1. ZnInSn (P4/nmm), on the lattice of ZnInGa: DFT (r2SCAN) DOS within ~0.2 eV of EF 0.377 states/eV per atom